{"compound": "trigonal CsK₂Br₃", "space_group": "P3̄m1", "method": "HSE06+BSE", "index of refraction at 589 nm (excitons included)": 1.811}
{"compound": "hexagonal CaHOI", "space_group": "P6₃mc", "system": "at 1.5 gigapascals", "method": "G0W0+BSE", "index of refraction at 589 nm (excitons included)": 2.006}
{"compound": "Sn3GeO8", "space_group": "P-4m2", "method": "G0W0+BSE", "index of refraction at 589 nm (excitons included)": 1.965}
{"compound": "pyrochlore lutetium dititanate", "system": "under biaxial strain of -0.5% in the (001) plane", "method": "HSE06+BSE", "index of refraction at 589 nm (excitons included)": 2.428}
{"compound": "rhombohedral Sc₂InAlN₄", "space_group": "R3m", "system": "under biaxial strain of +1.5% in the (0001) plane", "method": "HSE06+BSE", "index of refraction at 589 nm (excitons included)": 3.017}
{"compound": "tetragonal SiS2", "space_group": "I-42d", "method": "HSE06+BSE", "index of refraction at 589 nm (excitons included)": 2.499}
{"compound": "orthorhombic Li₂CdI₄", "space_group": "Cmmm", "method": "HSE06+BSE", "index of refraction at 589 nm (excitons included)": 2.302}
{"compound": "orthorhombic rubidium tantalate", "space_group": "Cmmm", "system": "constrained to the KTaO₃ lattice", "method": "HSE06+BSE", "index of refraction at 589 nm (excitons included)": 2.267}
{"compound": "trigonal AlSiCN", "space_group": "P3m1", "system": "under biaxial strain of +3% in the (112̄0) plane", "method": "HSE06+BSE", "index of refraction at 589 nm (excitons included)": 2.573}
{"compound": "wurtzite magnesium telluride", "space_group": "P6₃mc", "system": "strained +3% in shear between [112̄0] and [11̄00]", "method": "HSE06+BSE", "index of refraction at 589 nm (excitons included)": 2.744}
{"compound": "rhombohedral cadmium hafnate", "space_group": "R3̄", "system": "under biaxial strain of +2.4% in the (101̄0) plane", "method": "HSE06+BSE", "index of refraction at 589 nm (excitons included)": 2.207}
{"compound": "InGaAl2N4", "space_group": "I-42m", "method": "G0W0+BSE", "index of refraction at 589 nm (excitons included)": 2.348}
{"compound": "CdZrO3", "space_group": "Pnma", "method": "G0W0+BSE", "index of refraction at 589 nm (excitons included)": 2.288}
{"compound": "orthorhombic LiGaSSe", "space_group": "I2₁2₁2₁", "system": "under biaxial strain of -1% in the (010) plane", "method": "HSE06+BSE", "index of refraction at 589 nm (excitons included)": 2.571}
{"compound": "cubic Mg₃ZnO₄", "space_group": "Pm3̄m", "method": "HSE06+BSE", "index of refraction at 589 nm (excitons included)": 1.869}
{"compound": "Sr3CaO4", "space_group": "Pm-3m", "system": "+1% uniaxial strain along [001]", "method": "HSE06+BSE", "index of refraction at 589 nm (excitons included)": 2.042}